Computed values

At the PBEsol on HSE06 geometries level, C on Si's site next to N on C's site in 4H-SiC (space group P63mc) (4H polytype, charge 0, spin 1/2, on the hexagonal site of C and the quasi-cubic site of Si, about Cs symmetry, nucleus: C with 3 C at 1.57 Å, part of the defect and with the most spin) shows an isotropic ¹³C hyperfine coupling a of 65.3 MHz, an axial ¹³C hyperfine coupling b (A∥ = a + 2b) of 50.5 MHz and a net spin on the atom (in its Voronoi cell) of 0.472 electrons. At the HSE06 level, a substitutional Ag impurity (Ag(C)) in cubic diamond (carbon) (charge +2, spin 1/2, about C3v symmetry, nucleus: C with 3 C at 1.49 Å and 1 Ag at 1.89 Å, with the most spin) shows an isotropic ¹³C hyperfine coupling a of 74.3 MHz, an axial ¹³C hyperfine coupling b (A∥ = a + 2b) of 59.4 MHz, a net spin on the atom (in its Voronoi cell) of 0.473 electrons, a net s spin on the atom (in its PAW sphere) of 0.021 electrons and a net p spin on the atom (in its PAW sphere) of 0.320 electrons.